Simulation summary

1. migration of Zn along a Σ3 [1-10](112) symmetric tilt grain boundary in fcc-Rh: RPBE (remark: the same calculation in r2SCAN missed its lab check; may depend on the cell's width) activation energy in the easiest direction minus the bulk's -1.04 eV, activation energy in the easiest direction minus the bulk's, plus the segregation energy -1.14 eV
2. migration of Cu along a Σ3 [1-10](112) symmetric tilt grain boundary in fcc-Ir: RPBE (remark: the same calculation in r2SCAN missed its lab check; may depend on the cell's width) activation energy in the easiest direction minus the bulk's -0.93 eV, activation energy in the easiest direction minus the bulk's, plus the segregation energy -1.12 eV
3. Ru diffusion along the coincidence interface between Rh (111) and the (0001) face of β-Si$_{3}$N$_{4}$, matched at 25:3 surface cells, rotated by 30°, Si3N4 strained by 2% and 2%: RPBE (remark: the same calculation in r2SCAN missed its lab check; an idealized interface; not relaxed in its magnetic state) activation energy in the easiest direction minus the bulk's -0.86 eV, activation energy in the easiest direction minus the bulk's, plus the segregation energy -0.93 eV
4. Fe diffusion along the coincidence interface between Cu (111) and the (0001) face of β-Si$_{3}$N$_{4}$, matched at 9:1 surface cells, rotated by 0°, Si3N4 strained by -0.3% and -0.3%: GGA-PBEsol (remark: the same calculation in r2SCAN missed its lab check; an idealized interface; may depend on the cell's width) activation energy in the easiest direction minus the bulk's -0.01 eV, activation energy in the easiest direction minus the bulk's, plus the segregation energy -0.46 eV
5. GB diffusion of Ga in the Σ5 (210)[001] symmetric tilt GB of fcc Cu: r²SCAN (remark: this method missed its lab check; may depend on the cell's width) activation energy in the easiest direction minus the bulk's -1.04 eV, activation energy in the easiest direction minus the bulk's, plus the segregation energy -1.23 eV
6. O diffusion along the Σ9 (221)[1-10] symmetric tilt grain boundary in bcc Mo: r²SCAN (remark: this method missed its lab check; the path in the bulk is nearly flat, and its top is unsure) activation energy in the easiest direction minus the bulk's 1.36 eV, activation energy in the easiest direction minus the bulk's, plus the segregation energy -1.48 eV
7. Si self-diffusion along the Σ11 (113)[1-10] symmetric tilt grain boundary in diamond-cubic Si, charge 0: GGA-PBEsol (remark: not checked against measurements; not relaxed in its magnetic state) activation energy in the easiest direction minus the bulk's -1.30 eV